First-principles data

According to rev-vdW-DF2, adsorbed CH2NCH2 on Hf/N-terminated HfN(100) (remark: the program warned about an electronic state) has a smallest bond length between C of the adsorbate and Hf of the surface of 2.44 Å, a smallest bond length between N of the adsorbate and Hf of the surface of 2.35 Å, a longest C-H bond length in the adsorbate of 1.10 Å and a longest C-N bond length in the adsorbate of 1.43 Å.
According to r2SCAN+rVV10, RuCp2 adsorbed on hydroxylated monoclinic HfO2(-111), with 2.3 terminal OH and 2.3 bridging OH per nm² (coverage 0.76 per nm², intact) has a shortest C_ads–Hf_surf bond distance of 2.86 Å and a largest C-C bond length change upon adsorption of 0.013 Å.